DFT results

Task: estimate the r2SCAN+rVV10 result for the reaction Si-O + H2 → Si-H + H-O of one molecule with one Si-O bond in a-SiOC (9 at.% C, H-free, Si42C10O64 supercell) (at one 1.68 Å bond picked for a low product, with the attacked Si bonded to 3 O and 1 C, and the leaving O to 2 Si at an angle of 125° to the bond, before the molecule comes) (remark: the glass is a bond-switching model).
Answer: Bader charge of the attacked Si 3.14 e and Bader charge of the leaving O -1.61 e

Task: estimate the r2SCAN+rVV10 result for the reaction Si-O + NH3 → Si-NH2 + H-O of one molecule with one Si-O bond in Si27C18O45H54 supercell representing low-k OSG (SiCOH) with 2 terminal methyls per 3 Si (product of attack on a representative 1.61 Å Si–O bond, attacked Si initially coordinated by 4 O, leaving O by 2 Si at 145° to that bond) (remark: the glass is a bond-switching model).
Answer: Bader charge of the attacked Si 3.24 e, Bader charge of the leaving O -1.49 e, Bader charge of the molecule's N -1.63 e and Bader charge of the transferred H 0.65 e

Q: What does r2SCAN+rVV10 give for the reaction Si-Si + HF → Si-F + H-Si of one molecule with one Si-Si bond in amorphous SiC:H with a hydrogen content of 42 at.% (simulation cell Si40C44H60) (at one 2.47 Å bond picked for a low transition state, with the attacked Si bonded to 3 C and 1 Si, and the leaving Si to 3 C and 1 Si at angles of 101°, 110° and 119° to the bond, in the product) (remark: the glass is a bond-switching model)?
A: The Bader charge of the attacked Si is 2.86 e, the Bader charge of the leaving Si is 2.70 e, the Bader charge of the molecule's F is -0.88 e and the Bader charge of the transferred H is -0.67 e.

Q: What does r2SCAN+rVV10 give for the reaction Si-N + NH3 → Si-NH2 + H-N of one molecule with one Si-N bond in amorphous SiOCN with 11% H (modelled as Si40O40N18C10H14) (at one 1.8 Å bond picked for a low transition state, with the attacked Si bonded to 1 O, 2 N and 1 C, and the leaving N to 3 Si at angles of 111° and 131° to the bond, with the molecule beside it, before it reacts) (remark: the glass is a bond-switching model; other bonds change too)?
A: The Bader charge of the attacked Si is 3.03 e, the Bader charge of the leaving N is -2.29 e, the Bader charge of the molecule's N is -1.37 e and the Bader charge of the transferred H is 0.46 e.

Q: What does r2SCAN+rVV10 give for the reaction Si-F + H2 → Si-H + HF of one molecule with one Si-F bond in fluorinated silicate glass (SiOF) containing 7 at.% F (Si36F8O68 cell) (at one 1.59 Å bond picked for a low transition state, with the attacked Si bonded to F at 1.59, O at 1.61, O at 1.61 and O at 1.61 Å, and the leaving F to 1 Si, in the product) (remark: the glass is a bond-switching model)?
A: The Bader charge of the attacked Si is 3.11 e and the Bader charge of the molecule's attacking H is -0.65 e.

Task: estimate the r2SCAN+rVV10 result for the reaction Si-O + CH3OH → Si-OCH3 + H-O of one molecule with one Si-O bond in amorphous SiO2 network (at a representative 1.63 Å Si–O bond, attacked Si coordinated by 4 O, leaving O by 2 Si, Si–O–Si angle 126°, before adsorption of the molecule) (remark: a learned potential made the glass).
Answer: Bader charge of the attacked Si 3.26 e and Bader charge of the leaving O -1.63 e

Q: What does r2SCAN+rVV10 give for the reaction Si-N + H2S → Si-SH + H-N of one molecule with one Si-N bond in a-SiCN:H with 39 at.% H (modeled as Si36N22C28H54) (at one 1.79 Å bond picked for a low product, with the attacked Si bonded to 4 N, and the leaving N to 3 Si at angles of 112° and 127° to the bond, at the transition state) (remark: the glass is a bond-switching model)?
A: The Bader charge of the attacked Si is 3.03 e, the Bader charge of the leaving N is -2.17 e, the Bader charge of the molecule's S is -0.46 e and the Bader charge of the transferred H is 0.35 e.

Task: estimate the r2SCAN+rVV10 result for the reaction Si-C + H2 → Si-H + H-C of one molecule with one Si-C bond in CH2-bridged OSG (SiCOH) with CH2 at 25% of the bridging sites (modeled as Si32C16O48H32) (product geometry, one site chosen for a low TS energy (before reaction: bond length 1.88 Å, Si under attack bound to 1 O and 3 C, departing C bound to 2 H and 2 Si at 107°, 108° and 117° from the bond)) (remark: the glass is a bond-switching model).
Answer: Bader charge of the attacked Si 2.89 e, Bader charge of the leaving C -0.67 e, Bader charge of the molecule's attacking H -0.68 e and Bader charge of the transferred H 0.00 e

Q: What does r2SCAN+rVV10 give for the reaction Si-H + H2S → Si-SH + H2 of one molecule with one Si-H bond in a-SiN:H with 20 at.% H (Si44N62H26 model) (at one 1.47 Å bond picked for a low transition state, with the attacked Si bonded to 1 H and 3 N, and the leaving H to 1 Si, at the transition state) (remark: the glass is a bond-switching model; other bonds change too)?
A: The Bader charge of the attacked Si is 2.95 e, the Bader charge of the leaving H is -0.34 e, the Bader charge of the molecule's S is -0.51 e and the Bader charge of the transferred H is 0.14 e.

Task: estimate the r2SCAN+rVV10 result for the reaction Si-O + HCl → Si-Cl + H-O of one molecule with one Si-O bond in amorphous SiO2 containing one OH for every six silicon atoms (simulated as Si36O75H6) (before the molecule arrives, at one 1.61 Å bond selected for its low-energy transition state, attacked Si coordinated to 4 O, leaving O to 2 Si at 140° to that bond) (remark: the glass is a bond-switching model).
Answer: Bader charge of the attacked Si 3.26 e and Bader charge of the leaving O -1.62 e